Au2AgAl intermetallic (P4/mmm) was studied in SevenNet-l3i5 (machine-learned potential) (remark: doubtful: it relaxed to a cell whose proportions differ from the given one's by over 8%), where its average volume per atom equals 17 Å^3/atom. Co2AlSi (Fm-3m) (-0.8% biaxial strain in the (110) plane) was studied in PBEsol, where its average volume per atom equals 11 Å^3/atom.